First-principles data

ReF$_6$···H pre-reaction complex for gas-phase abstraction leading to ReF$_5$ + HF, triplet electronic state; ωB97X-D3(BJ); Re-F internuclear distance for the bond broken in going from reactants to products 1.82 Å; bond order (Mayer) of the Re–F bond broken on going from reactants to products 1.07; H-F internuclear distance for the bond formed in going from reactants to products 3.86 Å; hydrogen-fluorine bond order from Mayer analysis for the bond that the reaction forms 0.00
gaseous ReF3⁺, quartet, cation of: rhenium trifluoride; ωB97X-D3(BJ); centre-to-ligand Re–F distance 1.790 Å; F–Re–F angle 120 deg